First-principles data

(100)-oriented orthorhombic perovskite lutetium cobalt oxide surface, t_film = 8.1 Å
functional: r2SCAN
valence band maximum below the vacuum level: 5.41 eV

Cd2HgTe3, (100) surface slab, thickness ≈ 14 Å, indexed as {11-20} in the underlying hexagonal cell
functional: HSE06
valence band maximum below the vacuum level: 5.58 eV

ordered W0.6Mo0.4S2 [No. 8], 2D sheet, number of layers: 1
functional: HSE06+D3(BJ)
valence band maximum below the vacuum level: 6.22 eV

NaLiZnO2 [C2/m], (100) surface, 10.5 Å film
functional: r²SCAN+D3(BJ)
valence band maximum below the vacuum level: 4.10 eV

HgGeSe [P3m1], (11-20) surface, 3.9 Å film
functional: MS0
valence band maximum below the vacuum level: 5.01 eV

Ge3O4 [Pbam], (010) surface, 20.9 Å film
functional: HSE06
valence band maximum below the vacuum level: 6.09 eV

CdS [P42/mnm], (001) surface, 10.4 Å film
functional: PBEsol
valence band maximum below the vacuum level: 5.87 eV
experimental value: CdS (phase not stated): ionisation energy 7.26 eV (photothreshold)

(100)-oriented Cd2HgS2Se surface [No. 36], t_film = 6.3 Å
functional: vdW-DF3-opt2
valence band maximum below the vacuum level: 5.91 eV

(11-20)-oriented PdZnF6 surface [No. 148], t_film = 7.5 Å
functional: r²SCAN+D3(BJ)
valence band maximum below the vacuum level: 8.96 eV

Hf2TiSe6, 2D sheet
functional: r²SCAN+D3(BJ)-ATM
valence band maximum below the vacuum level: 5.70 eV

(10-10)-oriented InAl2P2As surface [No. 186], t_film = 3.5 Å
functional: HSE06
valence band maximum below the vacuum level: 5.51 eV

tristrontium dibismuthide (Sr3Bi2) [No. 164], (11-20) face, t_film = 14.1 Å
functional: WC
valence band maximum below the vacuum level: 3.28 eV

(110)-oriented xenotime holmium orthophosphate surface, t_film = 4.9 Å
functional: HISS
valence band maximum below the vacuum level: 9.28 eV

magnesium difluoride (MgF2) [No. 60], (010) face, t_film = 11.1 Å
functional: r2SCAN
valence band maximum below the vacuum level: 9.03 eV

(10-10)-oriented Cs2LiCrBr6 surface [No. 164], t_film = 12.9 Å
functional: r2SCAN
valence band maximum below the vacuum level: 5.83 eV

(001)-oriented Sc2InN3 surface [No. 63], t_film = 4.5 Å
functional: HSE06
valence band maximum below the vacuum level: 4.62 eV